First-principles data

Within DFT-r2SCAN, LuHgIn (P-62m) is found to have a formation energy from the elements of -0.4 eV per atom. GaTiO3 (P-31m) was studied in DFT-r2SCAN, where its formation energy from the elements equals -2.7 eV per atom.